DFT results

At the rVV10 level, Te at the Cl position (TeCl) in rhombohedral yttrium oxychloride (substituted fraction x = 1/8) shows a M_tot per cell of 1 Bohr magnetons.
At the DFT-PBEsol level, the (001) surface of TaNb2O6 [P42/mnm] (8.7 Å film) shows a surface energy γ of 1.24 J/m².
At the DFT (LDA) level, a neutral Ge vacancy defect (VGe) (site 5 of 6) in Sn2Si2Ge3 [P1, no. 1] (42-atom cell, chemical potentials of the pure elements) (remark: doubtful: it includes the strain energy of another functional's geometry) shows a ΔEf of 2.52 eV.
At the hybrid DFT (HSE06) level, ordered Sc2S2.5Se0.5 (010) [C2/m, no. 12] (3.7 Å thick film) shows a surface energy γ of 0.60 J/m².